First-principles data

orthorhombic AgLaCaS2Se (Cmcm)
functional: r²SCAN
electron effective mass: 1.00 mₑ

ilmenite-type ZnSiO3, biaxially strained by +1% in the (10-10) plane
functional: SG4
electron effective mass: 0.34 mₑ

monoclinic C4Br2F6Te (C2/c)
functional: r2SCAN+rVV10
remark: doubtful
electron effective mass: 3.49 mₑ

Ge3Cl2Br4 (P-3m1), +2.4% biaxial strain in the (0001) plane
functional: rev-vdW-DF2
electron effective mass: 0.48 mₑ

trigonal Bi2SiN2O2 (P-3m1), with the lattice vectors of Bi2CN2O2
functional: mTASK
electron effective mass: 0.71 mₑ

AlB2N3 (C2/m), at 0.5 GPa
functional: vdW-DF
remark: doubtful
electron effective mass: 0.73 mₑ

tetragonal BiLi3Se4 (I-42m)
functional: GGA-PBEsol
remark: doubtful
electron effective mass: 0.52 mₑ

GeHfO3 (Pm-3m), at 9 GPa
functional: TASK
electron effective mass: 0.31 mₑ